{"formula": "Mo(CO)6 adsorbed on Si(100)-(2×1), with one OH and one H on each dimer, and every OH on the same side of the row", "case": "coverage 0.85 per nm², intact", "xc": "RPA@PBEsol//r²SCAN+rVV10", "remark": "not checked against measurements", "adsorption energy E_ads (negative = exothermic) [eV]": -0.36}
{"formula": "H2O adsorbed on α-cristobalite SiO2(101) with 4.9 Cl per nm²", "case": "coverage 0.61 per nm², intact", "xc": "HSE06-D3//r²SCAN+rVV10", "remark": "not checked against measurements", "adsorption energy E_ads (negative = exothermic) [eV]": -0.21}
{"formula": "CHF3 adsorbed on bare CoSi2(111), ending in a Si-Co-Si trilayer", "case": "coverage 0.91 per nm², intact", "xc": "rev-vdW-DF2", "remark": "not checked against measurements", "adsorption energy E_ads (negative = exothermic) [eV]": -0.16}
{"formula": "EtOH adsorbed on chlorinated monoclinic HfO2(-111), with 2.3 terminal Cl and 6.9 bridging Cl per nm²", "case": "coverage 0.76 per nm², intact", "xc": "rev-vdW-DF2//r²SCAN+rVV10", "remark": "not checked against measurements", "adsorption energy E_ads (negative = exothermic) [eV]": -0.51}
{"formula": "EtSH adsorbed on fluorinated α-Al2O3(0001), with 15.3 bridging F per nm²", "case": "coverage 0.73 per nm², intact", "xc": "r²SCAN+rVV10", "remark": "not checked against measurements", "adsorption energy E_ads (negative = exothermic) [eV]": -0.28}
{"formula": "GeCl4 on 1 ML fcc-site H preadsorbed on Ru(0001)", "case": "coverage 0.99 per nm², intact", "xc": "r²SCAN+rVV10", "remark": "not checked against measurements", "adsorption energy E_ads (negative = exothermic) [eV]": -0.46}